DFT results

crystal; symmetry; system; observed; functional; remark; result
MnAg5Al; P4/mmm; -; -; HSE06; -; magnetic moment 0.00 μB per atom
TiCoGe; P63/mmc; -; -; HSE06; -; computed band gap 0.00 eV
Co2AlGa2; P-3m1; -; -; PBEsol; -; "elastic constant C33 344.0 GPa; elastic constant C44 63.81 GPa; Poisson's ratio (Hill average) 0.286; longitudinal speed of sound in a polycrystal 5.992 km/s; transverse speed of sound in a polycrystal 3.282 km/s; elastic Debye temperature 460.6 K"
La3SnN2; I4/mmm; on the lattice of La3SnO2; -; HSE12; -; density of states within about 0.2 eV of the Fermi level 0.295 states/eV per atom
SrCu2NiF8; P2/m; -; -; SOGGA; not the ground state; "density of states within about 0.4 eV of the Fermi level 0.514 states/eV per atom; spin polarisation near the Fermi level -81.92 %; largest spin moment on one atom 1.755 μB"
Pd5GaP; P4/mmm; -; -; PBEsol+DMFT; -; "largest lasting moment of a d shell in the paramagnet 0.009 μB; largest instantaneous moment of a d shell 0.753 μB; mass enhancement of the quasiparticles 1.033"
In4B2Sb3As3; P-4m2; -; -; PBEsol; without LO-TO splitting; highest zone-center phonon 482 cm⁻¹
barium metatantalate; C2/m; -; BaTa2O6 (tetragonal, P4/mbm): band gap 3.8 eV; DD-r2SCANH; -; computed smallest direct gap 6.817 eV